Computed values

| Formula | Symmetry | Case | Method | 365 nm extinction ratio as a wire-grid polarizer [dB] | Wire grid polarizer transmission (365 nm) [%] |
|---|---|---|---|---|---|
| TiNb3O6 | R-3 | - | Meep, on r2SCAN with the gap of HSE06 | 20.1 | 70 |
| KBa2Nb3O9 | P-3m1 | - | Meep, on r2SCAN | 0.4 | 95 |
| Y5SnSe4 | I4/m | - | Meep, on r2SCAN | 14.6 | 65 |
| U3Ni3Sn4 | I-43d | - | Meep, on r2SCAN | 33.1 | 64 |
| BaGaBi2 | C2/c | - | Meep, on r2SCAN | 27.9 | 67 |
| Hf3CoGe3 | C2/m | - | Meep, on r2SCAN | 33.1 | 64 |
| Dy6Fe2In | Immm | - | Meep, on r2SCAN | 24.7 | 66 |
| Sc2Mg3Ag3 | P4/mmm | - | Meep, on r2SCAN | 20.3 | 64 |
| MnFeSn4 | I422 | - | Meep, on r2SCAN | 36.2 | 70 |
| Ti3NbIn2C2 | P3m1 | - | Meep, on r2SCAN | 29.8 | 65 |
| MgCuAl2 | Cmcm | - | Meep, on r2SCAN | 31.7 | 79 |
| Fe2TiO5 (ferric titanate) | Cmcm | gap: G0W0, wavelength: 365, period: 100, width: 30, height: 150 | Meep, on r2SCAN+U with the gap of VASP's G0W0@r2SCAN | 8.2 | 83 |
| Fe4Zn | R-3m | - | Meep, on r2SCAN | 31.2 | 66 |
| ZrPdSb | Pnma | - | Meep, on r2SCAN | 29.0 | 65 |
| V3MoO6 | R3 | gap: own, wavelength: 365, period: 100, width: 30, height: 150 | Meep, on r2SCAN+U | 6.8 | 83 |
| TbRhSb | Pnma | - | Meep, on r2SCAN | 25.7 | 66 |